First-principles data

Task: estimate the DFT-PBEsol result for VNb3P4 in P3m1 (remark: without LO-TO splitting).
Answer: highest Γ-point phonon frequency 417 1/cm

Q: What does PET-OMat-S (machine-learned potential) give for gamma′-PdFe3N?
A: The volume is 12 Å^3/atom.